Y2ZrN3 (I4/mmm) | GGA-PBEsol | average volume per atom: 13.3 Å³/atom
Ca2AlSbO6 (C2/m) | r²SCAN | average volume per atom: 11.0 Å³/atom